First-principles data

SeOH2 [Pca21], at 6 GPa
functional: HSE06+BSE
refractive index at λ = 589 nm from the Bethe–Salpeter equation: 2.523

zinc pyroarsenate [P-1, triclinic]
functional: r2SCAN
absorption edge at α = 10 μm⁻¹: 4.613 eV
optical reflectivity at a wavelength of 589 nm: 9.963 %
refractive index n (λ = 589 nm): 1.923
k at 589 nm: 0.000
refractive index n (λ = 193 nm): 2.000
k at 193 nm: 0.619

C12H24N2Se2 [P-1, triclinic]
functional: SevenNet-l3i5+D3(BJ) (machine-learned potential)
cell volume per atom: 9 Å^3/atom

MoRu2Ni [P4/mmm]
functional: PBEsol
Debye characteristic temperature from elastic data: 524.9 K